DFT results

formula & case & method & remark & ¹⁷O quadrupole coupling constant (C_Q) [MHz] \\
\hline
InGaZnO₄ (amorphous) & O atom (bonded to 2 In and 1 Ga; to 2 In, 1 Ga and 1 Zn without the defect; 1.80 Å from the defect) at interstitial H (charge +1; as a hydroxyl; nearest metals Zn at 2.5 Å, In at 2.6 Å, Ga at 3.0 Å, In at 3.0 Å and In at 3.2 Å) & HSE06 on r2SCAN geometries & such values missed their lab check; a learned potential made the glass; includes a lasting rearrangement of the glass; the sign means little, as η is near 1 & 3.86 \\